According to HSE06, aluminum-site calcium adjacent to aluminum-site calcium in wurtzite aluminium nitride (charge +1, spin 3/2, about C1 symmetry, nucleus: Al with 4 N at 1.85 to 1.90 Å, 3.54 Å from the atom with the most spin) (remark: the ground state is unsure; the isotropic part lacks core polarization) has an isotropic ²⁷Al HFCC of -9.90 MHz and a ²⁷Al anisotropic hyperfine constant b (A∥ = a + 2b) of 0.27 MHz.
According to DD-PBE0 on HSE06 geometries, interstitial rhodium in α-aluminium oxide (charge +1, spin 1, about S6 symmetry, nucleus: Al with 6 O at 1.82 to 2.09 Å and 1 Rh at 2.24 Å, 2.24 Å from the atom with the most spin, mean of 2 alike) (remark: the isotropic part lacks core polarization) has an isotropic ²⁷Al HFCC of -16.9 MHz and a ²⁷Al anisotropic hyperfine constant b (A∥ = a + 2b) of 0.71 MHz.